Calculated properties

At the PBEsol level, CoPd₂Zr (No. 123) shows a formation energy of -0.56 eV/atom. At the vdW-DF-C09 level, Bi₂LaLi₂Ag (No. 164) shows a volume of 23.4 Å³/atom.